Simulation summary

Compound & Case & Functional & Remark & Result \\
\hline
α-cristobalite SiO$_2$(101) surface with 4.9 single silanol groups per nm² & band of the O-H stretch of hydrogen-bonded OH bonded to Si (one mode per cell) at the reacting site before the step Hf-O-H* + SiH3(NiPr2) → Hf-O-SiH3* + HNiPr2 (earlier: HfCl4 binds at O-H and loses Cl as HCl, then H2O replaces the grafted group's Cl with OH, releasing HCl (three times)), computational cell 1.6 nm² in area & DFT (PBEsol) & such values missed their lab check in r2SCAN+rVV10 & harmonic wavenumber 3110 cm⁻¹ \\
gaseous SeMe(SMe) & name: (methanethiolato)(methyl)selenium & ωB97X-D3(BJ) & - & Se–C interatomic distance (central atom to ligand) 1.944 Å; R_Se–S 2.166 Å; angle subtended at Se by C and S 100 degrees \\
clean 2×1-reconstructed Si(001) surface containing rebonded SB steps & reaction AsH3(g) → AsH2* + H* (dissociative adsorption) at two neighbouring rebonded atoms at a step's foot (bare Si and bare Si), slab model with a 4.73 nm² lateral cell & RPBE//r²SCAN+rVV10 & r2SCAN+rVV10 missed its lab check on barriers; the steps were kept buckled, though a level form with spins is lower in some methods & activation barrier relative to the adsorbed state 0.18 eV; apparent barrier referenced to separated reactants 0.10 eV \\
the reaction Ta(CH3O)2N* → Ta(CH3O)N* + CH3O* on N-terminated ε-TaN(10-11) & - & rev-vdW-DF2 & this method puts whole depositions too far uphill & reaction energy with each species adsorbed separately 0.14 eV \\
CO2 adsorbed on Al-terminated Al3Ta(110) & - & r²SCAN+rVV10//rev-vdW-DF2 & the same calculation in rev-vdW-DF2 missed its lab check & adsorption energy, with more negative values meaning stronger binding -1.03 eV; reaction energy to form it from the gases H$_2$O, CH$_4$ and H$_2$ 1.30 eV \\
COOH(ads) → COH(ads) + O(ads) on the Mo(110) surface & - & harmonic transition-state theory on RPBE//rev-vdW-DF2 & - & log10 k$_f$(200 °C) in s⁻¹ 9.9; log10 k$_f$(300 °C) in s⁻¹ 10.5; log10 k$_f$(400 °C) in s⁻¹ 10.9; log10 of the reverse rate coefficient in s⁻¹ per surface site at 300 °C, for unit coverages of the reacting species -3.1 \\
SiMe3(OMe) adsorbed on hydroxylated monoclinic HfO2(-111), with 2.3 terminal OH and 2.3 bridging OH per nm² & coverage 0.76 per nm², reacted: split into SiC3H9 (on O) and CH3O (on Hf), 1 Si-O bond opened & r²SCAN+rVV10 & not checked against measurements; other products may be lower & E$_{ads}$ for reactive adsorption from the gas phase (negative if exothermic) -1.47 eV \\
amorphous InGaZnO$_4$ quenched at 270 K/ps & Zn atom (bonded to 5 O; 2.50 Å from the defect) at interstitial H (charge -1; as H on metal; nearest metals In at 1.8 Å, Zn at 2.0 Å, Zn at 2.5 Å, Ga at 3.2 Å and Zn at 3.2 Å) & r2SCAN meta-GGA & such values missed their lab check; a learned potential made the glass; usually not the lowest form at this charge; includes a lasting rearrangement of the glass & ⁶⁷Zn C_Q 23.0 MHz; EFG asymmetry parameter η 0.68 \\
H-containing amorphous SiBCN (8 at.% H, simulated as Si$_{28}$B$_{24}$N$_{54}$C$_8$H$_{10}$) & reaction Si-C + H2O → Si-OH + H-C of one molecule with one Si-C bond, one typical bond, r = 1.9 Å, θ(Si–C–X) = 95°/115°/130°, nearest neighbors of attacked Si: 2 N and 2 C, of leaving C: 2 B and 2 Si & PBE0-D3(BJ) on r²SCAN+rVV10 geometries & the same calculation in r2SCAN+rVV10 missed its lab check on reaction energies; the glass is a bond-switching model; other bonds change too; this glass's gap and easiest reactions may be those of defects; the attacked bond doesn't fully break & ΔE$_{rxn}$ (vs. free molecule + empty glass, negative = favourable) 1.61 eV \\
amorphous multicomponent oxide with In, Ga and Zn cations in a mole ratio of 5:1:6 & Ga atom (bonded to 4 O; 3.99 Å from the defect) at an O vacancy (charge 0; the missing O was bonded to 2 In and 1 Ga; nearest metals Ga at 1.5 Å, In at 1.8 Å, Zn at 3.2 Å, In at 3.3 Å and Zn at 3.4 Å) & LAK on r²SCAN geometries & such values missed their lab check; a learned potential made the glass; includes a lasting rearrangement of the glass; the sign means little, as η is near 1 & ⁷¹Ga C_Q -12.4 MHz \\
V_O in amorphous In-Ga-Zn-O (In:Ga:Zn = 3:1:2 at. ratio) & N = 168 atoms, sample 6 & r²SCAN + transition-state theory & a learned potential made the glass; not checked against measurements; corrected for the glass's own relaxation; a lower path may be missing & E$_a$(D) of the defect (q = +2, 100–400 °C) 1.37 eV; log10 of the frequency factor D$_0$ for diffusion in cm²/s, charge +2, 100–400 °C -0.5 \\
In$_2$O$_3$ in the amorphous state & In atom (bonded to 6 O; 2.66 Å from the defect) (the lower in coupling of 2 such) at an O vacancy holding two H (charge +2; as one H on metal and a hydroxyl; the missing O was bonded to 4 In; nearest metals In at 2.0 Å, In at 2.3 Å, In at 2.4 Å, In at 3.0 Å and In at 3.7 Å) & HSE06 on r²SCAN geometries & such values missed their lab check, which had only other elements; a learned potential made the glass & ¹¹⁵In quadrupolar coupling constant C_Q -174 MHz \\